With r²SCAN, we obtain for TiSi2O6 [P4_2/mnm, No. 136] a compression modulus of 279 GPa.
Calculations on the Y6C2N (20-1) surface [C2/m, No. 12] with r²SCAN+rVV10 yield a workfunction of 3.85 eV.